DFT results

r2SCAN run on GaN, (10-10)-plane biaxial strain: +3% finished: energy relative to the unstrained cell = 24.80 meV/atom, mean in-plane stress, positive in tension = 11.24 GPa